Calculated properties

[TASK] an O vacancy near the interface of orthorhombic Hf0.5Zr0.5O2(100) on amorphous SiO2, 3.0 Å into the orthorhombic Hf0.5Zr0.5O2 from interface 1, at a site bonded to 2 Hf + 2 Zr (remark: one site in one model; shallow levels aren't counted; a nearby site is lower; a lower state of another sort isn't counted): favoured charge state with the Fermi level at the valence band edge of orthorhombic Hf0.5Zr0.5O2 = 2 e, favoured charge state with the Fermi level at the conduction band edge of orthorhombic Hf0.5Zr0.5O2 = -2 e